{"formula": "TaMoN2", "sg": "P-6m2, No. 187", "xc": "RPBE", "average volume per atom [Å³ per atom]": 11}